With HSE, we obtain for CsHfO2F (space group P4/mmm, No. 123) a calculated band gap of 4.3 eV. With GGA-PBE, we obtain for GdV2B6 (space group Immm, No. 71) a volume of 10 Å^3/atom. Calculations on molybdenum tetrafluoride (space group Fddd, No. 70) with r²SCAN+rVV10 yield a shear modulus G of 51 GPa and a Young modulus of 131 GPa. With r²SCAN, we obtain for Co2O(PO4) (space group I41/amd) a highest magnetic moment on any atom of 2.68 Bohr magnetons, a saturation magnetization of 0.00 T, an abs((N_↑ − N_↓)/(N_↑ + N_↓)) at EF of 0.0 % and an energetic preference for ferromagnetism over the lowest-lying alternative ordering of -122 meV per magnetic atom. Calculations on Ti2Sb (space group I4/mmm, No. 139) with r²SCAN yield a crystallographic density Dx of 6.37 g/cc, an energy relative to the most stable decomposition products of -23 meV atom⁻¹, a cohesive energy Ec of 4.52 eV atom⁻¹ and an electronic DOS g(EF) of 0.70 per eV per atom. With r²SCAN, we obtain for CsLaSn (space group Pnma, No. 62) a crystallographic density Dx of 5.08 g/cc and a cohesive energy Ec of 3.11 eV atom⁻¹. With r²SCAN+rVV10, we obtain for inverse trirutile Cr2MoO6 an E_f of -2.3 eV atom⁻¹. With HSE, we obtain for RaZnBi2 (space group I4/mmm, No. 139) a calculated band gap of 0.0 eV.